Computed values

Task: estimate the r2SCAN+rVV10 result for polar orthorhombic (Pca21) ZrO2 with Ga on 3.12% of the cation sites and Nb on 3.12% of the cation sites (stress-free, one quasi-random Zr30GaNbO64 cell).
Answer: average volume per cation 33.75 Å3 and average anion off-centring along the polar direction, relative to the fluorite sites 0.273 Å

Q: What does r2SCAN+rVV10 give for Er-doped antipolar orthorhombic Pbca Hf₀.₅Zr₀.₅O₂ with 18.8% Er on the cation sites and 4.69% charge-compensating O vacancies on the O sites (fully relaxed, single Hf₁₃Zr₁₃Er₆O₆₁ SQS) (remark: the antipolar phase is strongly distorted; a more distorted form of the stress-free antipolar phase is lower)?
A: The average volume per cation is 34.12 Å3.

Q: What does r2SCAN+rVV10 give for Nb/N co-substituted polar orthorhombic HfO₂, Nb at 6.25% of the cation sublattice and N at 3.12% of the anion sublattice (fully relaxed, single Hf₃₀Nb₂O₆₂N₂ SQS)?
A: The average volume per cation is 33.04 Å3 and the average anion off-centring along the polar direction, relative to the fluorite sites is 0.282 Å.

Task: estimate the r2SCAN+rVV10 result for lanthanum-doped wurtzite AlN, 8.33% of cation sites, column-ordered along the c direction (variable-cell relaxation to zero stress, Al₄₄La₄N₄₈ supercell).
Answer: average volume per cation 22.17 Å3, axial ratio c/a 1.610 and average internal cell parameter u, in units of c 0.3802